We ran MACE-MPA-0 (machine-learned potential) on Pd3NiGe2Si2 [Pm] (+2% biaxial strain in the (001) plane) and found that its atomic volume is 15 Å^3/atom.